First-principles data

Compound	Space group	Functional	Remark	Result	experimental value
Eu3H	P63/mcm, no. 193	r2SCAN	-	maximum magnetic moment on an individual atom 6.84 Bohr magnetons; spontaneous magnetization 0.00 T; abs((N_↑ − N_↓)/(N_↑ + N_↓)) at EF 0.00 %; E(lowest non-FM order) − E(FM) -8 meV per magnetic atom	-
Mn7O16V5	P-1, no. 2	r2SCAN+U	the magnetic order is undecided	maximum magnetic moment on an individual atom 4.16 Bohr magnetons; spontaneous magnetization 0.26 T; E(lowest non-FM order) − E(FM) -12 meV per magnetic atom	-
CoCr4O32P8Sn3	Cm, no. 8	r2SCAN+U	the magnetic order is undecided	maximum magnetic moment on an individual atom 2.96 Bohr magnetons; spontaneous magnetization 0.23 T; abs((N_↑ − N_↓)/(N_↑ + N_↓)) at EF 100 %; E(lowest non-FM order) − E(FM) -5 meV per magnetic atom	-
Heusler AlCo2Zr	-	r2SCAN	-	maximum magnetic moment on an individual atom 1.26 Bohr magnetons; spontaneous magnetization 0.00 T; abs((N_↑ − N_↓)/(N_↑ + N_↓)) at EF 0.00 %; E(lowest non-FM order) − E(FM) -52 meV per magnetic atom	saturation moment per atom = 0.15 μB (L2_1)